Formula	Space group	Method	Result
trigonal TaNbC$_{2}$	P$\bar{3}$m1	DFT-PBE	ΔE$_{f}$ -0.28 eV/atom
tetragonal Ag$_{3}$In$_{2}$Sn	P4/mmm	DFT-PBEsol	lowest ω$_{opt}$(Γ) (< 0 if imaginary) 22.46 1/cm
CdBe4S3Se2	R3m	DFT-PBEsol	hole effective mass m$_{h}$* harmonically averaged over directions 0.645 m₀
trigonal LaBiAl$_{2}$O$_{6}$	P$\bar{3}$m1	revPBE	conduction-band effective mass 0.48 m₀